| Compound | Case | Functional | Remark | Wavenumber of the soft transverse optical phonon polarised along a [cm^-1] | Frequency of the soft mode polarized along b [cm^-1] | c-axis soft-mode frequency [cm^-1] | Soft-mode fraction of the ionic dielectric constant along a | Soft-mode fraction of the ionic dielectric constant along b | Δε_soft/ε_ion along c |
|---|---|---|---|---|---|---|---|---|---|
| anatase TiO2 with 1 Sc for Ti and 1 interstitial H in 8 formula units | lowest arrangement found, stress-free, space group Cm, the ideal anatase cell's axes a ≤ b | r²SCAN+rVV10 | this method missed its lab check | 155 | 69 | 353 | 0.15 | 0.13 | 0.58 |
| a (100) superlattice of rutile TiO2 and ZrO2 | 2 and 2 cation planes in turn, stress-free, space group Pc, the ideal rutile cell's axes | DFT-PBEsol | the same calculation in r2SCAN+rVV10 missed its lab check; the cell is polar, so this may be a frozen ferroelectric's response; undoped rutile TiO2 comes out much too soft | 177 | 161 | 235 | 0.31 | 0.16 | 0.12 |